Zr<sub>12</sub>Ni<sub>4</sub>Si<sub>11</sub>Ge (space group No. 1)
functional: mBEEF
density of states within about 0.4 eV of the Fermi level: 0.469 states/eV per atom

Au13Ag3 (space group Amm2), neutral Ag-on-Au antisite (site 7 of 7), 32-atom cell
functional: r²SCAN
mean outward shift of the defect site's first shell of neighbours: -0.006 Å
largest shift of a host atom: 0.008 Å